Computed values

[r2SCAN+rVV10 with HSE06 band edges] zinc-blende InP, aluminum interstitial defect (Al_i), under the most favourable growth conditions for the dopant, Δμ_Al = -0.76 eV relative to the elemental phase (remark: a lower state may be missing; not checked against measurements): defect formation energy ΔHD,q (q = +2, EF = EV) = 1.18 eV, defect formation energy ΔHD,q (q = +1, EF = EV) = 2.30 eV
[r2SCAN with HSE06 band edges] zinc-blende AlAs (F-43m), interstitial Co, in the growth that favours it most, with chemical potentials relative to the elements of -0.17 eV for Co (remark: a lower state may be missing; an unsure finite-size correction; not checked against measurements): defect formation energy ΔHD,q (q = +3, EF = EV) = 1.61 eV
[r2SCAN with HSE06 band edges] zinc-blende GaAs (F-43m), bismuth on the arsenic site (Bi_As), at the chemical-potential limit giving the lowest formation energy, Δμ(Bi) = 0 eV, Δμ(As) = -0.85 eV (elemental references) (remark: the defect may not keep this charge in a larger cell; not checked against measurements): defect formation energy ΔHD,q (q = +2, EF = EV) = 0.83 eV, defect formation energy ΔHD,q (q = +1, EF = EV) = 0.57 eV
[r2SCAN with HSE06 band edges] polar orthorhombic ZrO2, rhenium on the zirconium site (Re_Zr), at the chemical-potential limit giving the lowest formation energy, Δμ(Re) = 0 eV, Δμ(Zr) = -6.26 eV (elemental references) (remark: not checked against measurements): defect formation energy ΔHD,q (q = -3, EF = EV) = 14.80 eV, midgap formation energy = 1.12 eV
[r2SCAN with HSE06 band edges] tetragonal perovskite BaTiO3, tantalum on the barium site (Ta_Ba), at the chemical-potential limit giving the lowest formation energy, Δμ(Ta) = -0.71 eV, Δμ(Ba) = -2.29 eV (elemental references) (remark: the perfect host is probably unstable at 0 K; not checked against measurements): defect formation energy ΔHD,q (q = +3, EF = EV) = -6.56 eV, midgap formation energy = -1.60 eV
[DFT-HSE06] rhombohedral YOF (R-3m), arsenic interstitial defect (As_i), atoms exchanged with reservoirs of the pure elements (remark: a lower state may be missing; not checked against measurements): defect formation energy ΔHD,q (q = +1, EF = EV) = 3.29 eV, defect formation energy ΔHD,q (q = -1, EF = EV) = 10.82 eV
[r2SCAN+rVV10 with HSE06 band edges] AlSb (F-43m), As on Sb's site, in the growth that favours it most, with chemical potentials relative to the elements of -0.74 eV for As and 0 eV for Sb (remark: the defect may not keep this charge in a larger cell; not checked against measurements): defect formation energy ΔHD,q (q = -1, EF = EV) = 2.33 eV
[r2SCAN with HSE06 band edges] alpha-Ga2O3 (R-3c), iron on the gallium site (Fe_Ga), at the chemical-potential limit giving the lowest formation energy, Δμ(Fe) = -2.59 eV, Δμ(Ga) = -3.53 eV (elemental references) (remark: not checked against measurements): defect formation energy ΔHD,q (q = +2, EF = EV) = -2.75 eV, defect formation energy ΔHD,q (q = +1, EF = EV) = -1.26 eV, defect formation energy ΔHD,q (q = 0, EF = EV) = 0.33 eV, defect formation energy ΔHD,q (q = -1, EF = EV) = 4.52 eV, midgap formation energy = 0.33 eV
[r2SCAN+rVV10 with HSE06 band edges] α-As2Te3 (C2/m), zirconium on the arsenic site (Zr_As), 4i Wyckoff site, 6 Te neighbours, mean distance 2.87 Å, most favourable growth conditions, Δμ_Zr = -3.41 eV and Δμ_As = 0 eV relative to the elemental phases (remark: not converged with the cell's size; not checked against measurements): defect formation energy ΔHD,q (q = -1, EF = EV) = 1.81 eV
[r2SCAN with HSE06 band edges] GeSi3 (P-4m2), C on Si's site, an ordered alloy, on the 1c site with 4 Si neighbours at a mean 2.36 Å, in the growth that favours it most, with chemical potentials relative to the elements of -0.59 eV for C and 0 eV for Si (remark: not checked against measurements): defect formation energy ΔHD,q (q = 0, EF = EV) = 2.21 eV, midgap formation energy = 2.21 eV
[r2SCAN with HSE06 band edges] wurtzite AlN (P63mc), iron interstitial defect (Fe_i), under the most favourable growth conditions for the dopant, Δμ_Fe = 0 eV relative to the elemental phase (remark: a lower state may be missing; an unsure finite-size correction; not checked against measurements): defect formation energy ΔHD,q (q = +3, EF = EV) = 0.30 eV
[r2SCAN with HSE06 band edges] α-quartz SiO2 (P3221), B on O's site, in the growth that favours it most, with chemical potentials relative to the elements of -0.12 eV for B and -4.53 eV for O (remark: not checked against measurements): defect formation energy ΔHD,q (q = 0, EF = EV) = 4.28 eV, defect formation energy ΔHD,q (q = -1, EF = EV) = 9.61 eV, defect formation energy ΔHD,q (q = -2, EF = EV) = 15.96 eV
[r2SCAN with HSE06 band edges] MgAl2O4 spinel, arsenic on the oxygen site (As_O), at the chemical-potential limit giving the lowest formation energy, Δμ(As) = -0.06 eV, Δμ(O) = -4.78 eV (elemental references) (remark: not checked against measurements): defect formation energy ΔHD,q (q = +2, EF = EV) = -0.75 eV, defect formation energy ΔHD,q (q = +1, EF = EV) = 1.99 eV, defect formation energy ΔHD,q (q = 0, EF = EV) = 5.71 eV, defect formation energy ΔHD,q (q = -1, EF = EV) = 10.10 eV, midgap formation energy = 5.58 eV
[r2SCAN with HSE06 band edges + a hydrogenic model with r2SCAN's band mass] bixbyite In2O3 (Ia-3), Zr on In's site, on the 24d site with 6 O neighbours at a mean 2.19 Å, in the growth that favours it most, with chemical potentials relative to the elements of -5.1 eV for Zr and -0.02 eV for In (remark: not checked against measurements): defect formation energy ΔHD,q (q = 0, EF = EV) = -0.20 eV
[r2SCAN with HSE06 band edges] 4H-SiC (P63mc), Mo on Si's site, on the 2a site with 4 C neighbours at a mean 1.88 Å, in the growth that favours it most, with chemical potentials relative to the elements of -0.3 eV for Mo and -0.57 eV for Si (remark: not checked against measurements): defect formation energy ΔHD,q (q = +2, EF = EV) = 1.37 eV, defect formation energy ΔHD,q (q = +1, EF = EV) = 2.17 eV, defect formation energy ΔHD,q (q = 0, EF = EV) = 3.54 eV, defect formation energy ΔHD,q (q = -1, EF = EV) = 6.74 eV, defect formation energy ΔHD,q (q = -2, EF = EV) = 10.52 eV, midgap formation energy = 3.54 eV
[DFT-HSE06] rhombohedral AlF3, arsenic on the aluminum site (As_Al), atoms exchanged with reservoirs of the pure elements (remark: not checked against measurements): defect formation energy ΔHD,q (q = -3, EF = EV) = 35.84 eV